Crystal	Symmetry	Functional	Remark	Bulk modulus [GPa]
Ba2GaInSn2Sr	P1	MACE-MPA-0 (machine-learned potential)	-	27
BaCaMn4Bi4	Pm	DFT (r2SCAN)	not the ground state	41
Hf3TiMo2C4N2	C2	MACE-MPA-0 (machine-learned potential)	-	270
Ge8S3Se3Te2	Cm	rVV10	-	26